Compound	Space group	Case	Functional	Result
A15 Mo3Ge	-	(110)-oriented surface	r2SCAN	E_surf 2.5 J m-2
monoclinic Al2ZnSe2S2	C2, no. 5	-	G0W0 with spin-orbit coupling	theoretical VBM–CBM gap 4.2 eV
Ti2Zn2In	P4/m	-	r2SCAN	ΔEf -0.2 eV atom⁻¹
Ti3TaIn2C2	P3m1	-	r2SCAN	magnetization M 0.0 μB per atom